Calculations on the reaction N-H* + AlMe2(OiPr) → N-AlMe(OiPr)* + CH4 (first ligand exchange) on Si(100)-(2×1) with one Si–NH2 and one Si–H on every dimer (same-side NH2 ordering along the row) (cell area 1.18 nm²) with transition-state theory on HSE06-D3(BJ)//r2SCAN+rVV10 with a ωB97M-V cluster correction (remark: r2SCAN+rVV10 missed its lab check on barriers) yield a log10 of the rate constant of crossing the barrier in s⁻¹ (from the adsorbed state, 100 °C) of -3.4, a log10 of the rate constant of crossing the barrier in s⁻¹ (from the adsorbed state, 200 °C) of 0.0, a log10 of the rate constant of crossing the barrier in s⁻¹ (from the adsorbed state, 300 °C) of 2.3 and a log10 of the rate constant of crossing the barrier in s⁻¹ (from the adsorbed state, 400 °C) of 3.9.

Calculations on the reaction Bi (adatom) + P (top layer) → Bi (top layer) + P (adatom) (an adatom's exchange into the top layer) on bare InP(110) surface (1.47 nm² supercell) with transition-state theory on RPBE//r2SCAN+rVV10 (remark: not checked against measurements; a lower path may exist) yield a log10 of the rate constant of crossing the barrier in s⁻¹ (400 °C) of 2.8, a log10 of the rate constant of crossing the barrier in s⁻¹ (550 °C) of 4.6 and a log10 of the rate constant of crossing the barrier in s⁻¹ (700 °C) of 5.8.

With transition-state theory on ωB97M-V//r2SCAN+rVV10 with a CCSD(T) cluster correction, we obtain for the reaction O-AlMe(OiPr)* + NH3 → O-Al(NH2)(OiPr)* + CH4 (co-reactant's ligand exchange; following O-H* + AlMe2(OiPr) → O-AlMe(OiPr)* + CH4; the grafted Al is bonded to one O and one OH of the surface) on α-cristobalite SiO2(101) with 4.9 single silanols per nm² (1.63 nm² cell) (remark: r2SCAN+rVV10 missed its lab check on barriers) a log10 of the rate constant of crossing the barrier in s⁻¹ (from the adsorbed state, 300 °C) of -1.7 and a log10 of the rate constant of crossing the barrier in s⁻¹ (from the adsorbed state, 400 °C) of 0.5.

With transition-state theory on rev-vdW-DF2//r2SCAN+rVV10, we obtain for the reaction O-H* + HfCl4 → O-HfCl3* + HCl (first ligand exchange) on non-crystalline InGaZnO4 with 6.9 surface OH per nm² (1.16 nm² supercell) (remark: r2SCAN+rVV10 missed its lab check on barriers; a more strongly bound state lies off this path; one patch of a glass that a learned potential made; the products lie above the transition state) a log10 of the rate constant of crossing the barrier in s⁻¹ (from the adsorbed state, 100 °C) of 1.1, a log10 of the rate constant of crossing the barrier in s⁻¹ (from the adsorbed state, 200 °C) of 3.6, a log10 of the rate constant of crossing the barrier in s⁻¹ (from the adsorbed state, 300 °C) of 5.2 and a log10 of the rate constant of crossing the barrier in s⁻¹ (from the adsorbed state, 400 °C) of 6.3.

Calculations on the reaction O-H* + O-AlEt2* → (O)2AlEt* + C2H6 (later ligand exchange; following O-H* + AlEt3 → O-AlEt2* + C2H6; the grafted Al is bonded to one O and one OH of the surface) on hydroxylated α-Al2O3(0001) with 15.3 bridging OH/nm² (1.37 nm² supercell) with transition-state theory on HSE06-D3(BJ)//r2SCAN+rVV10 (remark: r2SCAN+rVV10 missed its lab check on barriers) yield a log10 of the rate constant of crossing the barrier in s⁻¹ (100 °C) of 3.9, a log10 of the rate constant of crossing the barrier in s⁻¹ (200 °C) of 5.9, a log10 of the rate constant of crossing the barrier in s⁻¹ (300 °C) of 7.1 and a log10 of the rate constant of crossing the barrier in s⁻¹ (400 °C) of 8.1.

Calculations on the reaction Ge2H6(g) → GeH3* + GeH3* (dissociative adsorption) at the two atoms of one dimer (bare Ge and bare Ge) on otherwise H-covered Si(001)-2×1 (2.36 nm² cell) with transition-state theory on r2SCAN+rVV10 (remark: this method missed its lab check on barriers) yield a log10 of the rate constant of crossing the barrier in s⁻¹ (from the adsorbed state, 800 °C) of 9.2 and a log10 of the rate constant of crossing the barrier in s⁻¹ (from the adsorbed state, 1000 °C) of 9.6.

With transition-state theory on HSE06-D3(BJ)//r2SCAN+rVV10, we obtain for the reaction GeH4(g) → GeH3* + H* (dissociative adsorption; GeH3 goes to the Ge atom and H to the Si atom) at the two atoms of one dimer (bare Si and bare Ge) on clean Si0.75Ge0.25(001)-(2×1) strained to Si (−1.0%) (2.36 nm² supercell) (remark: r2SCAN+rVV10 missed its lab check on barriers; one random arrangement of the alloy; other bonds change too) a log10 of the rate constant of crossing the barrier in s⁻¹ (from the adsorbed state, 800 °C) of 10.5 and a log10 of the rate constant of crossing the barrier in s⁻¹ (from the adsorbed state, 1000 °C) of 10.9.

With transition-state theory on RPBE//r2SCAN+rVV10, we obtain for the etch step *PtBr + *Br → PtBr2(g) (the Pt is an adatom, and takes Br from the terrace) on Pt(111) with 0.9 Br per nm² on its terrace (1.07 nm² cell) (remark: not checked against measurements; a higher saddle may lie on the way; its electronic state is in doubt; the products lie above the transition state) a log10 of the rate constant of crossing the barrier in s⁻¹ (25 °C) of 10.7, a log10 of the rate constant of crossing the barrier in s⁻¹ (250 °C) of 11.6 and a log10 of the rate constant of crossing the barrier in s⁻¹ (600 °C) of 12.0.

Calculations on the reaction CH3* → CH2* + H* (decomposition of an adsorbed fragment; the group's H moves to a surface Si atom that is two bonds from its site) at two neighbouring atoms of a step's edge (Si-CH3 and bare Si) on 4H-SiC(000-1) with bilayer-height steps and H termination away from the reaction site (2.62 nm² supercell) with transition-state theory on RPBE//r2SCAN+rVV10 (remark: r2SCAN+rVV10 missed its lab check on barriers) yield a log10 of the rate constant of crossing the barrier in s⁻¹ (1100 °C) of 8.3, a log10 of the rate constant of crossing the barrier in s⁻¹ (1350 °C) of 9.0 and a log10 of the rate constant of crossing the barrier in s⁻¹ (1600 °C) of 9.6.

With transition-state theory on rev-vdW-DF2//r2SCAN+rVV10, we obtain for the reaction N-ZrCl3* + NH3 → N-ZrCl2(NH2)* + HCl (co-reactant's ligand exchange; following N-H* + ZrCl4 → N-ZrCl3* + HCl; the grafted Zr is bonded to one N and three NH2 of the surface) on β-Si3N4(0001) with mixed NH2 (6.0 per nm²) and NH (6.0 per nm²) termination (1.50 nm² supercell) (remark: r2SCAN+rVV10 missed its lab check on barriers; the products lie above the transition state; the saddle may be that of another motion) a log10 of the rate constant of crossing the barrier in s⁻¹ (from the adsorbed state, 300 °C) of 2.0 and a log10 of the rate constant of crossing the barrier in s⁻¹ (from the adsorbed state, 400 °C) of 3.6.

With transition-state theory on HSE06-D3(BJ)//r2SCAN+rVV10, we obtain for the etch step *AlF + *NH + HF(g) + H2O(g) → *AlF-F + *NH-H + H2O(g) (HF splitting its H-F bond over AlF and NH, with H2O as the proton's relay) on AlN(10-10) with each surface Al terminated by one F and each surface N by one H (cell area 0.93 nm²) (remark: not checked against measurements; the products lie above the transition state) a log10 of the rate constant of crossing the barrier in s⁻¹ (from the adsorbed state, 25 °C) of -15.6, a log10 of the rate constant of crossing the barrier in s⁻¹ (from the adsorbed state, 250 °C) of -4.2 and a log10 of the rate constant of crossing the barrier in s⁻¹ (from the adsorbed state, 600 °C) of 1.9.

With transition-state theory on r2SCAN+rVV10, we obtain for the reaction Si2H6(g) → Si2H5* + H* (dissociative adsorption; Si2H5 goes to the P atom and H to the Si atom) at the two atoms of one dimer (bare Si and bare P) on 2×1 reconstruction of the clean Si(001) surface (2.36 nm² supercell) (remark: this method missed its lab check on barriers) a log10 of the rate constant of crossing the barrier in s⁻¹ (from the adsorbed state, 800 °C) of 9.3 and a log10 of the rate constant of crossing the barrier in s⁻¹ (from the adsorbed state, 1000 °C) of 9.7.